First-principles data

- cobalt gallium germanide (Co2GaGe) in Fm-3m: PBEsol elastic Debye temperature 374.6 K